According to r2SCAN meta-GGA, tetragonal SrZnTe2 (P-421m, tetragonal) has a theoretical E_gap of 1.34 eV.
According to r2SCAN meta-GGA, La4Rh3Se (R-3m) has a theoretical E_gap of 0.00 eV.
According to HSE06 hybrid DFT, Mg5Te4S (I-4) has a theoretical E_gap of 3.30 eV.
According to r2SCAN+rVV10, CdGaBiSe (P63mc) has a theoretical E_gap of 0.00 eV.
According to HSE06 hybrid DFT, tetragonal Hf4Zr3GeO16 (P-42m, tetragonal) has a theoretical E_gap of 5.92 eV.
According to HSE06 hybrid DFT, monoclinic Cu2O(SO4) (C2/c, monoclinic) has a theoretical E_gap of 3.62 eV.
According to r2SCAN+U, Li8Mn3Si4O15 (Cm) has a theoretical E_gap of 1.59 eV.
According to HSEsol, CsNa3TiSe4 (P-43m) has a theoretical E_gap of 3.26 eV.
At the r2SCAN meta-GGA level, CaAgCuCl4 (Cm) shows a theoretical E_gap of 2.10 eV.
At the HSE06 hybrid DFT level, tetragonal AgMg2AlSe4 (I-42m, tetragonal) shows a theoretical E_gap of 2.91 eV.
According to HSE06 hybrid DFT, rhombohedral NiCrF6 (R-3, rhombohedral) has a theoretical E_gap of 2.28 eV.
According to GW (G0W0 from r2SCAN), rhombohedral HoOCl (R-3m, rhombohedral) (start: r²SCAN) (remark: 4f levels left out) has a theoretical E_gap of 6.97 eV.
According to r2SCAN+rVV10, triclinic Cs4Pb4B4Se13 (P1, triclinic) (NM calculation) has a theoretical E_gap of 1.94 eV.
At the r2SCAN+rVV10 level, tetragonal Y2GaP3 (I4/mmm, tetragonal) shows a theoretical E_gap of 0.00 eV.
According to r2SCAN+rVV10, rhombohedral Nb2O3(SeO3)2 (R32, rhombohedral) (NM calculation) has a theoretical E_gap of 3.11 eV.
At the r2SCAN+rVV10 level, CoHfS3 (C2/m) shows a theoretical E_gap of 0.64 eV.
At the HSE06 hybrid DFT level, monoclinic NdS2 (P21/c, monoclinic) (remark: 4f levels left out) shows a theoretical E_gap of 1.02 eV.
According to an optimally tuned hybrid, orthorhombic BeSiN2 (Pmc21, orthorhombic) has a theoretical E_gap of 7.25 eV.
At the r2SCAN+rVV10 level, monoclinic SnSe2 (C2/m, monoclinic) (NM calculation) shows a theoretical E_gap of 0.98 eV. Experimentally, SnSe2 (P-3m1) has a band gap of 1.05 eV (approximate value).
According to r2SCAN+rVV10, rhombohedral ZnScInSe4 (R3m, rhombohedral) has a theoretical E_gap of 0.57 eV.
At the r2SCAN+rVV10 level, EuNi3N3 (C2/c) shows a theoretical E_gap of 0.00 eV.
At the r2SCAN+rVV10 level, hexagonal Sb4As2Te3 (P-6m2, hexagonal) shows a theoretical E_gap of 0.00 eV.
At the HSE06 hybrid DFT level, rhombohedral YCrS3 (R3c, rhombohedral) shows a theoretical E_gap of 1.35 eV.
At the r2SCAN meta-GGA level, Cs2Pt (P63/mmc) (no spin) shows a theoretical E_gap of 2.04 eV.